DFT results

crystal; space group; case; theory; remark; emission width at 300 K (electron capture at charge +3) [eV]
hafnium oxide (HfO2); No. 29; Fe interstitial (Fe_i); r²SCAN with HSE06 band edges; further charges may be stable; 0.62